Computed values

amorphous SiO2 with 4.1 OH per nm², dimethylbis(methylcyclopentadienyl)hafnium adsorbed on a full inhibitor layer of acetic acid (bound by AcOH + OH* → C2H3O2* + H2O; 3.4 per nm²), 1.45 nm² cell, gas at 10 Pa by transition-state theory on optB88-vdW//r2SCAN+rVV10 (remark: not checked against measurements; one patch of a glass that a learned potential made; the slab has a lower form; with estimated vibrations) -> log10 of the equilibrium fractional coverage of the molecular (non-dissociated) precursor state at 250 °C, ignoring its reactions -4.5
pair of neutral I and Hg atoms in vacuum, zero of energy at infinitely separated atoms, lowest electronic state obtained by scalar-relativistic r2SCAN (remark: not checked against measurements) -> potential energy of interaction with the atoms 1.5 Å apart 42.09 eV, potential energy of interaction with the atoms 1.6 Å apart 27.70 eV, potential energy of interaction with the atoms 1.8 Å apart 11.60 eV, potential energy of interaction with the atoms 2 Å apart 4.295 eV, potential energy of interaction with the atoms 2.2 Å apart 1.052 eV, potential energy of interaction with the atoms 2.4 Å apart -0.281 eV
a-Si3N4 with 4.3 NH2/nm² and 4.3 NH/nm², O atom (bonded to C and Hf, and to Si of the surface) of intact adsorbed Hf(OMe)4, adsorbed at a surface density of 0.86 × 10¹⁴ per cm² by r2SCAN ΔSCF on r2SCAN+rVV10 geometries (remark: not checked against measurements; one small patch, and a learned potential made the glass; the surface is metastable, as it has a lower form) -> O 1s binding energy shift relative to O bonded to C and Hf in gas-phase Hf(OMe)4 -0.82 eV, initial-state part of the O 1s shift (relative to O bonded to C and Hf in gaseous Hf(OMe)4) 0.26 eV, final-state (screening) part of the O 1s shift (relative to O bonded to C and Hf in gaseous Hf(OMe)4) -1.08 eV
P-doped silica glass (PSG, atomic P/Si = 1/8, Si32P4O74 supercell), reaction Si-O + HBr → Si-Br + H-O of one molecule with one Si-O bond, one representative site, d(Si–O) = 1.61 Å, ∠Si–O–Si = 162°, attacked Si bound to 4 O, leaving O to 2 Si by r2SCAN+rVV10 (remark: the glass is a bond-switching model; the attacked bond doesn't fully break) -> computed HOMO–LUMO gap of the transition-state cell at Γ 4.54 eV, computed Γ-point band gap of the product supercell 4.74 eV